Measurements on Al2H4Mg2O9Si (amesite) find a density of 2.71 g/cm³. With r²SCAN+rVV10, we obtain for Al2H4Mg2O9Si (P2_1, no. 4) a density of 2.76 g/cm³, an energy above competing phases of -13 meV/atom and a cohesive energy of 5.38 eV/atom.
With DFT (r2SCAN), we obtain for La2O5Sr2 (Cmcm, no. 63) a density of 5.62 g/cm³, an energy above competing phases of 57 meV/atom and a cohesive energy of 6.16 eV/atom.
Calculations on Cu2KS3 (Cmcm, no. 63) with r²SCAN+rVV10 yield a density of 3.58 g/cm³, an energy above competing phases of 35 meV/atom, a cohesive energy of 3.63 eV/atom and a states at Fermi level of 0.36 per eV per atom.
Calculations on In4Sb3P (P-43m) with r²SCAN+rVV10 yield a density of 5.52 g/cm³, an energy above competing phases of 34 meV/atom and a cohesive energy of 3.02 eV/atom.
With DFT (r2SCAN), we obtain for O4PbZr (Cmmm, no. 65) a density of 7.45 g/cm³, an energy above competing phases of 38 meV/atom and a cohesive energy of 5.63 eV/atom.
Calculations on Ca3Mg2Ni13 (R-3m) with DFT (r2SCAN) yield a density of 6.25 g/cm³, an energy above competing phases of 19 meV/atom, a cohesive energy of 4.01 eV/atom and a states at Fermi level of 0.71 per eV per atom.
Calculations on Zr6ZnSn (Pm-3) with DFT (r2SCAN) yield a density of 7.03 g/cm³, an energy above competing phases of 44 meV/atom, a cohesive energy of 5.11 eV/atom and a states at Fermi level of 1.02 per eV per atom.
Calculations on Au3Zr5 (P4/mmm, no. 123) with DFT (r2SCAN) yield a density of 10.44 g/cm³, an energy above competing phases of 24 meV/atom, a cohesive energy of 5.30 eV/atom and a states at Fermi level of 0.60 per eV per atom.
With r²SCAN+rVV10, we obtain for AlAsCdS (R3m, no. 160) a density of 4.33 g/cm³ and a cohesive energy of 3.54 eV/atom.
Calculations on 2H-CrCuO2 with r²SCAN+U yield a density of 5.60 g/cm³ and an energy above competing phases of -59 meV/atom.
With DFT (r2SCAN), we obtain for Li5YO4 (P2/m) a density of 3.20 g/cm³, an energy above competing phases of 39 meV/atom and a cohesive energy of 4.76 eV/atom.
With DFT (r2SCAN), we obtain for Co3Ge2In2 (Immm, no. 71) a density of 8.68 g/cm³, an energy above competing phases of 165 meV/atom, a cohesive energy of 3.72 eV/atom and a states at Fermi level of 0.43 per eV per atom.
Experimentally, FeMn2O6Sb (ilmenite type, R-3) has a density of 5.63 g/cm³. Calculations on FeMn2O6Sb (Pc, no. 7) with DFT (r2SCAN) yield a density of 5.92 g/cm³, an energy above competing phases of 76 meV/atom and a cohesive energy of 4.79 eV/atom.
With r²SCAN+U, we obtain for Cu4Mo5O17 (P-1, no. 2) a density of 5.26 g/cm³ and an energy above competing phases of 16 meV/atom.
Calculations on Al3CoY3 (C2/m, no. 12) with DFT (r2SCAN) yield a density of 4.34 g/cm³, an energy above competing phases of 37 meV/atom, a cohesive energy of 4.38 eV/atom and a states at Fermi level of 0.65 per eV per atom.
Calculations on LaNb7O12 (P2_1/c, no. 14) with DFT (r2SCAN) yield a density of 6.53 g/cm³, an energy above competing phases of -7 meV/atom and a cohesive energy of 6.95 eV/atom.